First-principles data

## hydroxylated α-cristobalite SiO2(101) (single silanols, 4.9 OH/nm²), O atom (in Cl2H2O2W; bonded to H and W; accepting an H bond from O; one of 2 alike) of the adsorbed product of the step O-WCl3(OH)* + H2O → O-WCl2(OH)2* + HCl (earlier: WCl5 binds at O-H and loses Cl as HCl, then H2O replaces the grafted group's Cl with OH, releasing HCl), coverage 0.61 per nm²
PBEsol ΔSCF on r²SCAN+rVV10 geometries results
remark: its lab check passed, but had no case like this; the product may have lower forms
binding energy E_b of the oxygen 1s level with respect to the vacuum level of the surface without adsorbates (calibrated to one measured line): 537.87 eV
O 1s CLS relative to the substrate component: -0.07 eV